compound, symmetry, system, method, remark, result
Mg4Ag6InHg, P2/m, 1 + 1 superlattice, LDA, -, "near-Fermi-level density of states (DOS, window half-width ≈ 0.4 eV) 0.246 states/eV per atom"
Mg2C, Fm-3m, -, RPA@r²SCAN, -, E_f 0.09 eV atom⁻¹
CeS2, Fm-3m, -, B3PW91, -, energy at which optical absorption first reaches 10 per micrometre 2.369 eV; optical reflectivity at a wavelength of 589 nm 35.80 %; n(589 nm) 3.979; optical extinction coefficient at a wavelength of 589 nm 0.003; n(193 nm) 1.815; optical extinction coefficient at a wavelength of 193 nm 0.927
manganese cobalt ruthenium antimonide (MnCoRu4Sb2), No. 123, 2 + 2 superlattice, GGA-PBEsol, not the ground state, "near-Fermi-level density of states (DOS, window half-width ≈ 0.4 eV) 1.020 states/eV per atom; DOS spin polarization near EF -7.20 %; largest local magnetic moment (spin contribution) 3.300 Bohr magnetons"